GGA-PBEsol run on Y2RuFe3 [P63/mmc], (10-10) surface, 13.1 Å film finished: N(E) within ~0.2 eV of E_F = 1.090 states/eV per atom, spin polarisation of the electronic states near the Fermi level = -16.81 %, maximum spin magnetic moment on a single atom = 2.070 μB
HISS run on Hf2N4Sc3 [C2/m, #12], (001) face, 13.4 Å thick finished: N(E) within ~0.2 eV of E_F = 0.348 states/eV per atom
r2SCAN meta-GGA run on Ga4Ni3Sr3 [R3m, #160], (11-20) face, 10.3 Å thick finished: N(E) within ~0.2 eV of E_F = 0.693 states/eV per atom
r2SCAN meta-GGA run on MoTa4 [I4/mmm, #139] finished: N(E) within ~0.2 eV of E_F = 1.105 states/eV per atom